Calculated properties

Formula  Space group  Method  Wavenumber of the softest optical mode at Γ across the two spin configurations [cm-1]  Spin-induced phonon frequency shift at the Gamma point [cm-1]
ZnNi4O5  C2/m  r2SCAN+U  138  29